rhombohedral TlCdO2Cl [No. 166] by r2SCAN+rVV10 → net moment 0.0 μB per atom
tetragonal Ac2SeF4 [No. 99] by r2SCANh → net moment 0.0 μB per atom
Cs2BiCuCl6 [R-3m] by r2SCAN+rVV10 → net moment 0.0 μB per atom
hexagonal TaOsBe [No. 189] by DFT (r2SCAN) → net moment 0.0 μB per atom
PbGeF6 [R-3] by hybrid DFT (HSE06) → net moment 0.0 μB per atom
triclinic AgCuF3 [No. 2] by DFT (r2SCAN) → net moment 0.0 μB per atom
tetragonal Ca5Cu2Cd [No. 140] by DFT (r2SCAN) → net moment 0.0 μB per atom
cubic Mn7TaO12 [No. 204] by DFT (r2SCAN) (remark: the magnetic order is undecided) → net moment 0.0 μB per atom
monoclinic NaVW2O8 [No. 3] by DFT (r2SCAN) → net moment 0.0 μB per atom
hexagonal ZrNb4O8 [No. 194] by DFT (r2SCAN) → net moment 0.0 μB per atom
Mn4SnAs3 [Pmmn] by DFT (r2SCAN) → net moment 1.8 μB per atom
anatase hafnium oxide [No. 141] by r2SCANh → net moment 0.0 μB per atom
orthorhombic BaErAgSe3 [No. 63] by DFT (r2SCAN) (remark: 4f moments left out) → net moment 0.0 μB per atom
YRu2Si2 [I4/mmm] by DFT-PBE → net moment 0.0 μB per atom
Mn2Ni6H [P4/mmm] by DFT (r2SCAN) → net moment 1.2 μB per atom
VFe2Ru [F-43m] by DFT (r2SCAN) → net moment 1.2 μB per atom
Na4Hg3F13 [P-1] by DFT (r2SCAN) (remark: the magnetic order is undecided) → net moment 0.1 μB per atom
C2H3NCl4 [P21/m] by r2SCAN+D4 → net moment 0.0 μB per atom
rhombohedral HfMn3Rh4 [No. 166] by DFT (r2SCAN) → net moment 1.7 μB per atom
tetragonal TlDyF4 [No. 123] by DFT (r2SCAN) (remark: 4f moments left out) → net moment 0.0 μB per atom
rhombohedral BeGaAsTe [No. 160] by DFT (r2SCAN) → net moment 0.0 μB per atom
chalcopyrite cadmium germanium arsenide by DFT (r2SCAN) → net moment 0.0 μB per atom
tetragonal Ti2In3 [No. 83] by DFT (r2SCAN) → net moment 0.0 μB per atom
Na2Al2Ti3O9 [P-3m1] by DFT (r2SCAN) → net moment 0.1 μB per atom